First-principles data

- rhombohedral Pd$_3$Ni$_4$(11$\bar{2}$0) surface (space group No. 160), film thickness 6.6 Å: r²SCAN surface energy 1.88 J/m2
- cubic MnRhPtAl(1 1 0) surface (space group No. 216), film thickness 8.6 Å: r²SCAN density of states within about 0.2 eV of the Fermi level 0.462 states/eV per atom, spin polarisation near the Fermi level -4.51 %, largest spin moment on one atom 4.189 μB
- monoclinic Rb$_2$OsO$_2$F$_4$ (space group No. 12): GGA-PBEsol (remark: doubtful) electron effective mass 4.02 m_e
- rhombohedral WSiC$_2$(11$\bar{2}$0) surface (space group No. 160), film thickness 6.2 Å: r²SCAN mean distance to the nearest neighbour 1.874 Å, distance between the film's outermost nuclei 4.876 Å, shortest distance between two atoms 1.792 Å
- tetragonal Al$_2$SiTe(1 1 0) surface (space group No. 122), film thickness 14.7 Å: GGA-PBEsol electron affinity 4.55 eV
- monoclinic Cu$_{11}$Sb$_3$ (space group No. 6), Cu$_{\mathrm{Sb}}^{0}$ (site 1 of 3), 28 atoms per supercell: r²SCAN+SOC density of states within about 0.4 eV of the Fermi level 0.266 states/eV per atom
- monoclinic Cs$_4$RhO$_4$ (space group No. 12): TASK magnetic moment 0.33 μB/atom
- CoPS (space group P21/c), (100) surface, 10.7 Å film: DFT-LDA electron affinity 4.83 eV
- rhombohedral Sc$_2$ZnAl$_3$ (space group No. 166), Hf$_{\mathrm{Sc}}$, site fraction 1/8: r²SCAN+SOC density of states within about 0.4 eV of the Fermi level 0.609 states/eV per atom
- orthorhombic MgY$_3$Pd$_2$CuAl$_2$(0 1 0) surface (space group No. 38), film thickness 6.2 Å: r²SCAN surface energy 1.47 J/m2
- monoclinic AsSe$_2$ (space group No. 5), two-dimensional crystal, layer count 1: DFT-LDA computed smallest direct gap 1.860 eV
- monoclinic NiNbO$_4$(0 0 1) surface (space group No. 12), film thickness 12.2 Å: r²SCAN work function 6.52 eV